Q: What does HSE06 give for Sb_W in free-standing monolayer 2H-WS₂ (remark: the spin is unsure; such sites, shapes and spins missed their lab check)?
A: The μ_spin, net, at charge +1 is 2 μB.

Task: estimate the PBEsol on HSE06 geometries result for Ga incorporated on the Al sublattice adjacent to Ge incorporated on the Al sublattice in w-AlN (Q = 0, S = 1/2, point group ~Cs) (remark: this charge is never the stable one).
Answer: spin population summed over all Al atoms 0.22 electrons, spin population summed over all Ga atoms 0.00 electrons, spin population summed over all Ge atoms 0.23 electrons and spin population summed over all N atoms 0.55 electrons

Q: What does HSE06 give for Nb incorporated on the Zr sublattice adjacent to the H interstitial in monoclinic ZrO₂ in P2₁/c, No. 14 (charge -1, spin 1/2, about C1 symmetry, nucleus: O with 2 Zr at 2.03 to 2.14 Å and 1 Nb at 2.08 Å, 2.08 Å from the atom with the most spin)?
A: The isotropic hyperfine interaction with the oxygen-17 nucleus is 4.16 MHz, the anisotropic ¹⁷O hyperfine coupling constant b (A∥ = a + 2b) is -3.54 MHz, the CQ(¹⁷O) is -1.15 MHz, the asymmetry parameter of the electric-field-gradient (EFG) tensor is 0.75, the atomic spin population (Voronoi partitioning) is 0.037 electrons and the net s-electron spin within the atom's projector augmented-wave sphere is -0.001 electrons.

Q: What does r2SCAN ΔSCF give for B incorporated on the C sublattice adjacent to Cl incorporated on the C sublattice in 4H-SiC in P6₃mc, No. 186 (4H polytype, charge 0, on the C site with 4 Si at 1.88 to 1.90 Å and the C site with 4 Si at 1.89 Å, atom: Cl with 4 Si at 2.22 to 2.60 Å, part of the defect) (remark: such values missed their lab check, which had only other elements)?
A: The Cl 2p XPS chemical shift vs. Cl on the C site (q = +3) is -1.65 eV, the initial-state contribution to the Cl 2p core-level shift relative to substitutional Cl on the C site in charge state +3 is -1.66 eV and the core-hole screening contribution to the Cl 2p binding-energy shift with respect to substitutional Cl_C with charge +3 is 0.01 eV.

Task: estimate the PBEsol on rescaled r2SCAN geometries result for an extra Br atom in amorphous WSi2 (mean over cells, most stable site half filled in equilibrium with ideal Br2 gas) (remark: not checked against measurements; the glass itself settled at a site, which makes this unsure; a site's energy may be too low, if the glass itself settled; a most stable site has a host atom moved to another place, and a lower one may have been missed; a learned potential made the glass).
Answer: log10 gas pressure (bar, 25 °C) 48.4, log10 gas pressure (bar, 100 °C) 40.6 and log10 gas pressure (bar, 400 °C) 26.7

Q: What does r2SCAN give for a Ga atom (with a share of the trapped electrons; neighbours O at 1.88, 1.88 and 1.93 Å; nearest metal Ga at 2.56 Å; 1.51 Å from the defect) at an O vacancy (charge 0; the missing O was bonded to 2 In and 2 Ga; nearest metals Ga at 1.5 Å, Ga at 1.7 Å, In at 2.5 Å, In at 2.7 Å and In at 3.6 Å) in amorphous In-Ga oxide (In:Ga = 3:1) (remark: not checked against measurements; a learned potential made the glass; with the core hole its sign may differ)?
A: The ΔEB(Ga 1s, initial state) with respect to the pristine-film Ga average is 0.29 eV and the initial-state Ga 1s core-level binding energy shift relative to the same atom in the defect-free structure is 0.09 eV.

Task: estimate the r2SCAN+rVV10 result for vacancy-compensated Zr-doped AlN in the layered hexagonal phase, kept flat, with 6.25% Zr and 2.08% vacancies per cation site (pinned to the wurtzite polymorph's (0001) surface mesh, biaxial in-plane strain of -3%, cation disorder from a single Al₄₄Zr₃N₄₈ SQS) (remark: not checked against measurements).
Answer: a-axis lattice constant 3.055 Å and cell parameter c 4.657 Å

Task: estimate the ωB97M-V/C-PCM//B3LYP-D4 result for HO₂⁻ cleavage of the Si–N bond in Si(NH₂)(OH)₂–NH₂ (Si3N4 cluster model) in aqueous solution, without O–O bond scission (3 additional explicit water molecules, 1 M etchant, associative pathway, not the lowest path found) (remark: this method missed its lab check; ωB97M-V's Si-N barriers are far below those from measured etch rates).
Answer: Gibbs energy of activation at 25 °C taken as the largest increase from the reactants or any preceding minimum 48.1 kJ/mol

Q: What does LDA give for Pca2₁ HfO₂ with 12.5% Sc on cation sites, compensated by vacancies on 3.12% of O sites (biaxially strained (+2%) (111) film, single Hf₂₈Sc₄O₆₂ SQS, coherent polarization reversal by exchange of the polar and nonpolar spacer layers) (remark: the same calculation in r2SCAN+rVV10 missed its lab check; real films switch at far lower fields)?
A: The ideal coercive field from the steepest point of the switching energy profile, forward is 8.5 MV/cm and the intrinsic coercive field for backward switching, from the steepest slope of the energy path is 7.4 MV/cm.

Q: What does r2SCAN give for Ir incorporated on the N sublattice in MoN in Pnma, No. 62?
A: The QTAIM atomic charge q(Ir) is -0.95 e, the magnetic moment on the Ir atom is 0 μB, the Ω_rel is 15.3 Å³, the d_min(Ir-Mo) is 2.36 Å and the d_min(Ir-N) is 2.89 Å.

Task: estimate the r2SCAN result for the recoil ejection of F from the surface of initially adsorbate-free Mo(110) slab with F added at an areal density of 10.7 nm⁻² (0.84 nm² slab at 0 K, outermost F launched along the outward normal, 2 bonds to substrate Mo) (remark: this method missed its lab check on differences between elements' cohesive energies).
Answer: energy required to fully detach neutral F without re-optimisation of any atomic positions 5.22 eV

Q: What does PBEsol ΔSCF on r2SCAN+rVV10 geometries give for a Hf atom (in a molecule with no bond to the surface; bonded to 4 O) of intact adsorbed Hf(OtBu)4 on hydroxylated α-Al₂O₃ (0001) facet with bridge-bonded OH at a surface concentration of 15.3/nm² (adsorbed at a surface density of 0.73 × 10¹⁴ per cm²) (remark: not checked against measurements; less sure for a transition metal in a compound)?
A: The core-level Hf 4f7/2 binding-energy shift (relative to Hf bonded to 4 O in gaseous Hf(OtBu)4) is -0.54 eV.

Task: estimate the G0W0@ωB97X-D3(BJ)//ωB97X-D3(BJ) result for gaseous OsO3F2 (name: difluorotrioxoosmium) (remark: not checked against measurements).
Answer: BE of occupied level 1 (levels counted from the highest, degeneracies grouped) 13.6 eV, BE of occupied level 2 (levels counted from the highest, degeneracies grouped) 14.0 eV, BE of occupied level 3 (levels counted from the highest, degeneracies grouped) 14.0 eV, BE of occupied level 4 (levels counted from the highest, degeneracies grouped) 15.6 eV, BE of occupied level 5 (levels counted from the highest, degeneracies grouped) 16.0 eV and BE of occupied level 6 (levels counted from the highest, degeneracies grouped) 16.4 eV

Task: estimate the DD-PBE0 result for H_i in a-In-Sn-Zn-O (In:Sn:Zn = 4:1:1) (EF at the CBM, referenced to ½H₂) (remark: a learned potential made the glass; not checked against measurements; some of its traps are shallow in r2SCAN, and may ionise in a larger cell).
Answer: formation energy standard deviation among defect sites, charge -1 0.53 eV

Task: estimate the r2SCAN+rVV10 result for the reaction Ga(HCOO)3* → Ga vacancy + Ga(HCOO)3(g) at a top Ga atom (originally bonded to 6 F) on GaF₃(011̄2) surface at a six-coordinate site (periodic surface cell, 2.01 nm² in area) (remark: not checked against measurements; a state may be metastable).
Answer: E_des of the etch product 5.55 eV

Task: estimate the harmonic transition-state theory on rev-vdW-DF2 result for the splitting of surface-bound Ti(CH₃CH(CH₃)OH)(NH₂) into Ti(NH₂) and CH₃CH(CH₃)OH adsorbates on the nitrogen/titanium-terminated (100) face of TiN (remark: this method missed its lab check on barriers; only an estimate, as no saddle converged).
Answer: log10(k1/s⁻¹), forward step, T = 200 °C 7.4, log10(k1/s⁻¹), forward step, T = 300 °C 8.3 and log10(k1/s⁻¹), forward step, T = 400 °C 8.9

Task: estimate the HSE06-D3(BJ)//r2SCAN+rVV10 result for the ligand transfer F* + SiCl(CH3)3 → Cl* + SiF(CH3)3, which hands Cl to a top Mg atom (originally bonded to 5 F) on MgF₂ (110) (periodic surface cell, 1.58 nm² in area) (remark: r2SCAN+rVV10 missed its lab check on barriers).
Answer: ΔE‡ relative to the adsorbed state 0.99 eV, relative energy of the transition state, with the separated reactants as zero -0.10 eV and reverse barrier from the adsorbed products 0.64 eV

Task: estimate the LDA result for K/Nb co-doped perovskite CaTiO₃ (4 K_Ca + 4 Nb_Ti per 8 f.u.) (single SQS, relaxed to zero stress) (remark: not checked against measurements; the perovskite cell's tilts and polarity may come from its cation order).
Answer: energy of formation from the perovskites, 0.5 CaTiO₃ + 0.5 KNbO₃ 177.6 meV per formula unit

Q: What does DD-PBE0 on r2SCAN+rVV10 geometries give for Cd-substituted rocksalt MgO (2 Cd_Mg per 16-f.u. cell) (one quasi-random cell, stress-free, space group Fmmm) (remark: not checked against measurements)?
A: The calculated bandgap is 6.3 eV.

Q: What does RPBE//rev-vdW-DF2 give for NH₂* on Ir(211) at an EtCp precoverage of 1.6 nm⁻² (slab area 1.82 × 10⁻¹⁴ cm² per cell) (remark: the same calculation in rev-vdW-DF2 missed its lab check on clean surfaces)?
A: The formation energy relative to NH₃(g) and H₂(g) is -0.61 eV.

Q: What does HSE06 on r2SCAN geometries give for an O atom (neighbours Ga at 1.87 Å (which has 5 O), Zn at 1.93 Å (4 O), Zn at 2.10 Å (4 O); 2.51 Å from the defect) at an O vacancy holding two H (charge +1; as two H on metals; the missing O was bonded to 2 Ga and 1 Zn; nearest metals Ga at 1.8 Å, Ga at 2.2 Å, Zn at 2.3 Å, Ga at 2.9 Å and Ga at 3.2 Å) in amorphous GaZnO_x (Ga/Zn = 5/1) (remark: a learned potential made the glass; the structure isn't a minimum in HSE06; this form is never the stable one in HSE06)?
A: The A_iso(¹⁷O) is -11.9 MHz, the principal ¹⁷O hyperfine coupling constant of smallest magnitude is -0.4 MHz, the ¹⁷O HFC tensor principal value of intermediate magnitude is -0.7 MHz and the largest-magnitude principal value of the ¹⁷O hyperfine tensor is -34.5 MHz.

Q: What does r2SCAN give for C diffusion along the coincidence-site-lattice interface between Cu(111) and Mo(110) (10:8 interface supercell, azimuthal rotation 5.3°, misfit strain of 0.3% and -1.7% taken up by Mo) (remark: this method missed its lab check; an idealized interface)?
A: The excess energy of C on a substitutional site over the most favorable C configuration there is 0.89 eV and the relative energy of interstitial C, referenced to the most stable C state there is 0.00 eV.

Q: What does DD-PBE0 on HSE06 geometries give for Ti incorporated on the La sublattice in A-type La₂O₃ (charge +2, spin 1/2, about Cs symmetry, nucleus: La with 7 O at 2.35 to 2.83 Å, 4.98 Å from the atom with the most spin, mean of 2 alike)?
A: The atomic spin population (Voronoi partitioning) is 0.000 electrons.

Q: What does PBEsol give for C diffusion along the coincidence interface of Cu(001) with TiN(001) (13:9 supercell match, relative rotation 33.7°, with the strain (1.5% and 1.5%) applied to TiN) (remark: the same calculation in r2SCAN missed its lab check; an idealized interface)?
A: The segregation energy from the Cu lattice interior, most stable bulk site as reference (negative = stable segregation) is -1.27 eV.

Q: What does r2SCAN on r2SCAN+rVV10 geometries give for the reaction W-O + HCl → W-Cl + H-O of one molecule with one W-O bond in amorphous WO3 (mean over 3 typical bonds) (remark: the same calculation in r2SCAN+rVV10 missed its lab check on reaction energies; a learned potential made the glass; its cells are open ones, with large voids; the search is unsure in glasses with a metal; at some sites the attacked bond doesn't fully break)?
A: The overall reaction energy from the free gas molecule and guest-free glass to the product (negative if downhill) is 0.16 eV.

Q: What does harmonic transition-state theory on r2SCAN+rVV10//rev-vdW-DF2 give for the elementary step HN(CH₃)₂* → N(CH₃)₂* + H* on D0₂₃-type ZrAl₃(110) with Al termination (remark: the same calculation in rev-vdW-DF2 missed its lab check on barriers)?
A: The log10(k1/s⁻¹), forward step, T = 200 °C is 3.2, the log10(k1/s⁻¹), forward step, T = 300 °C is 5.0, the log10(k1/s⁻¹), forward step, T = 400 °C is 6.3, the log10 of the reverse rate coefficient in s⁻¹ per surface site at 300 °C, for unit coverages of the reacting species is -1.5 and the reactive sticking coefficient at 300 °C (log10) is -0.7.

Task: estimate the LDA result for cation-codoped polar orthorhombic ZrO₂ containing La (9.38% of cation sites) and V (9.38% of cation sites) (zero stress, single Zr₂₆La₃V₃O₆₄ SQS cell, homogeneous polarization switching with polar and spacer layers interchanged) (remark: not checked against measurements; the polar phase is strongly distorted).
Answer: ferroelectric switching barrier 31.3 meV per formula unit, ΔE between final and initial polarization states, E_final − E_initial, with dopants kept on their original sites 9.4 meV per formula unit and c-axis spontaneous polarization, half the polarization change on switching 46.9 μC cm⁻²

Task: estimate the LAK on r2SCAN geometries result for an O atom (bonded to 3 In; 3.12 Å from the defect) at an O vacancy holding two H (charge 0; as two H on metals; the missing O was bonded to 2 In, 1 Ga and 1 Zn; nearest metals Zn at 2.1 Å, In at 2.2 Å, Ga at 2.3 Å, In at 2.4 Å and In at 3.3 Å) in amorphous In-Ga-Zn oxide (In:Ga:Zn = 1:2:1) (remark: such values missed their lab check; a learned potential made the glass).
Answer: ¹⁷O NMR quadrupolar coupling parameter C_Q 4.39 MHz

Q: What does r2SCAN give for Te on O's site in wurtzite ZnO in P63mc (net spin 0 μB at charge +2 and 1 μB at charge +1) (remark: one vibration describes it poorly; one charge would lose its carrier to a band; from an extrapolated curve; such barriers missed their lab check, and real ones can be far lower)?
A: The classical thermal barrier for electron capture from the 1D configuration-coordinate model, starting charge state +2 is 0.02 eV.

Q: What does r2SCAN+rVV10 give for a free-standing (111) film of 6 cation layers cut from monoclinic (P21/c) Hf0.5Zr0.5O2 (Hf and Zr in alternate planes, bare, doped with 1 Si for Hf per 49 Å² cell, dopants in the outermost cation layer) (remark: not checked against measurements; includes a lasting rearrangement of the host)?
A: The average ECN of Si is 3.9, the average bond length around silicon is 1.644 Å, the ⟨q_Bader⟩ of Si is 3.19 e and the average change in the vectors between bonded atoms far from any dopant is 0.01 Å.

Q: What does ωB97X-D3(BJ) give for the vapor-phase protolysis InCp + PH₃ → In(PH₂) + C5H6?
A: The ΔS of reaction at 1 bar and 298 K is 35.0 J/(mol K) and the change in zero-point energy on reaction is 4.4 kJ/mol.

Task: estimate the r2SCAN+rVV10 result for the reaction Hf* + 4 F* + PMe3(g) → Hf vacancy + HfF4(PMe3)(g) at a top Hf atom (originally bonded to 6 F) on HfOF₂ in amorphous form (periodic surface cell, 1.39 nm² in area) (remark: not checked against measurements; one site of one small amorphous model).
Answer: ΔE_rxn per atom removed (overall reaction) 1.96 eV